Simulation summary

AuPd$_3$ in I4/mmm was studied in r²SCAN+SOC, where its near-Fermi-level density of states (DOS, window half-width ≈ 0.2 eV) equals 1.452 states/eV per atom and its average band velocity magnitude at E$_F$ equals 2.474 10⁵ m/s.
AlBN2 in P3m1 (at 10 GPa) was studied in r2SCAN (remark: without LO-TO splitting), where its ω$_{max}$(Γ) equals 1055 1/cm.
Within PBEsol, SrBaB$_2$S$_5$ in P1 is found to have a lowest zone-center optical phonon frequency (negative if imaginary) of 55.83 1/cm, an average high-frequency dielectric constant of 4.333 and an orientationally averaged refractive index in the long-wavelength limit of 2.082.
InGeSb$_2$ in R$\bar{3}$m was studied in HSE06, where its incompressibility equals 61 GPa.
Within EAM (force field), Al$_2$Cu$_3$Ag in P3m1 is found to have an elastic constant C$_{44}$ of 28.38 GPa, a VRH Poisson's ratio of 0.373, a longitudinal wave speed c$_L$ in a polycrystal of 4.720 km s⁻¹, a speed of sound (shear waves, polycrystal) of 2.124 km s⁻¹ and a Θ$_D$ (elastic) of 292.2 K.
Within HSE06, L10 PdNi is found to have a total magnetic moment per atom of 0.7 μB/atom.
Zn$_2$Mg$_3$ in Immm was studied in HSE06, where its theoretical E$_g$ equals 0.0 eV.
ordered Rb1.5K0.5Se in P-4m2 was studied in SCAN, where its effective mass of electrons equals 0.33 m_e.
Within PBEsol, Ru$_2$SrGe$_2$ in I4/mmm is found to have a theoretical E$_g$ of 0.0 eV.
Within optB86b-vdW, ZnAt$_2$ in P4$_2$/nmc is found to have a theoretical direct band gap of 1.136 eV.
LiNaS in P4/nmm was studied in HSE06, where its volume per atom equals 17 Å3/atom.
Ta$_2$Y$_2$La$_3$O$_{12}$ in Cm was studied in r²SCAN+D3(BJ)-ATM, where its mixing energy relative to La$_5$Ta$_2$O$_{12}$ and Y$_5$Ta$_2$O$_{12}$ in the C2/m structure equals 25.80 meV per atom.
Ti2SiGe in Cmmm was studied in r2SCAN, where its volume per atom equals 15 Å3/atom.
CuZn2Ga in P4/mmm was studied in HSE06, where its volume per atom equals 15 Å3/atom.
Within MACE-MPA-0 (machine-learned potential), AlGa$_2$BP$_4$ in Amm2 (uniaxial strain ∥ [010]: -1.5%) is found to have a volume per atom of 18 Å3/atom.
cubic perovskite FeSrO$_3$ (biaxial ε$_∥$ = -3%, (110) plane) was studied in LDA+SOC, where its near-Fermi-level density of states (DOS, window half-width ≈ 0.2 eV) equals 0.246 states/eV per atom, its maximum local spin moment equals 2.629 μ_B and its max. abs. orbital moment on a single atom equals 0.023 μ_B. In the lab, unstrained FeSrO3 (cubic perovskite, Pm-3m) shows an ordered moment of 2.7 μB (for Fe, spiral order, near-stoichiometric oxygen).